## CuMnSi4V10 [I-42m]
GAM results
remark: doubtful: the average over energy may be far from the value at the Fermi level itself, and can even change the other way
density of states within about 0.4 eV of the Fermi level: 0.784 states/eV per atom

## TiPd7Cu4 [P-3m1], (10-10) surface, 3.7 Å film
DFT (PBEsol) results
surface energy: 1.94 J/m²

## NaSe8Ti5 [C2/m], neutral sodium self-interstitial, 28-atom cell
DFT (PBEsol) results
density of states within about 0.4 eV of the Fermi level: 0.631 states/eV per atom

## AlMgZr6 [P4/mmm]
DFT (r2SCAN) results
lattice constant a: 4.434 Å
lattice constant c: 8.831 Å

## Zr2TiTe6, neutral Ti-on-Zr antisite in a sheet, 27-atom cell
HSE03 results
remark: doubtful
density of states within about 0.4 eV of the Fermi level: 0.232 states/eV per atom

## Nb3Ru5Co2Ag2 [Pm], neutral C interstitial, 24-atom cell, from the pure elements
PET-OMat-S (machine-learned potential) results
formation energy: 0.61 eV

## GeMn2S4 [Fd-3m], neutral antisite germanium on the manganese sublattice, 28-atom cell, from the pure elements
DFT (PBEsol) results
formation energy: 1.12 eV

## Pd2Te3 [R-3]
hybrid DFT (HSE06) results
density of states within about 0.2 eV of the Fermi level: 0.474 states/eV per atom

## In8SSe3Te4 [Pm], neutral vacant indium site (site 6 of 8), 32-atom cell
r2SCAN+D3(BJ) results
mean outward shift of the defect site's first shell of neighbours: 0.087 Å
largest shift of a host atom: 0.821 Å

## MgLa3AlS7 [P63], Se substituting for S (site 3 of 3), 1 in 14
optB88-vdW results
remark: doubtful: it includes the strain energy of another functional's geometry
substitution energy: 0.67 eV

## CdSe(100) surface [Pmmn], 10.8 Å film
DFT (r2SCAN) results
ionization potential: 6.09 eV
expt.: CdSe (wurtzite, P63mc): ionisation energy 6.62 eV (photothreshold)

## Al3GaIn2N6 [Pm], neutral nitrogen self-interstitial, 24-atom cell
PBEsol+D3 results
net spin moment of the cell: 1 μB
largest spin moment on one atom: 0.537 μB

## cubic TiS2 [Fd-3m]
DFT (PBEsol) results
longitudinal speed of sound in a polycrystal: 5.340 km/s
transverse speed of sound in a polycrystal: 3.064 km/s
elastic Debye temperature: 383.0 K
expt.: TiS2 (P-3m1): Debye temperature 234 K (calorimetric, from T^3 term, counting one atom per mole, low-temperature heat capacity)

## MgO2Zn [C222], indium incorporated on the zinc sublattice (site 2 of 2), 1 in 12
WC results
remark: doubtful: it includes the strain energy of another functional's geometry
substitution energy: 1.25 eV

## MoSeTe3W, 2D sheet
DFT (r2SCAN) results
calculated widest gap near the Fermi level: 1.175 eV
calculated gap between filled and empty levels: 1.175 eV

## CaMg8 [I4/mmm], cadmium incorporated on the magnesium sublattice (next to 1 Ca and 11 Mg), 1 in 24
optB86b-vdW results
remark: doubtful: it includes the strain energy of another functional's geometry
substitution energy: -0.31 eV

## ScNi8P2 [C2/m]
DFT (r2SCAN) results
formation energy: -0.51 eV per atom

## Se(110) surface [Cmcm], 8.7 Å film
DFT (PBEsol) results
remark: doubtful
density of states within about 0.2 eV of the Fermi level: 0.532 states/eV per atom

## Fr2MgS2 [Ibam], tellurium incorporated on the sulfur sublattice, 1 in 12
hybrid DFT (HSE06) results
calculated widest gap near the Fermi level: 2.990 eV
calculated gap between filled and empty levels: 2.990 eV

## Mo2S2SeTe [P-6m2], neutral vacant selenium site, 36-atom cell
optB88-vdW results
net spin moment of the cell: 0.095 μB
largest spin moment on one atom: 0.026 μB

## CoMg2Sc2(110) surface [I4/mmm], 8.8 Å film
hybrid DFT (HSE06) results
work function: 3.55 eV

## Hf3Cu2Zn3 [P-62m], Cd substituting for Cu, 1 in 6
hybrid DFT (HSE06) results
density of states within about 0.4 eV of the Fermi level: 0.536 states/eV per atom

## Br6CdSbTl(11-20) surface [P312], 10.7 Å film
DFT (r2SCAN) results
calculated band gap: 2.98 eV

## BaIr2Sn2, film, in (010) orientation,, about 12 Å thick (on the ordered crystal's own axes), with Si for the outermost Sn
hybrid DFT (HSE06) results
work function: 3.85 eV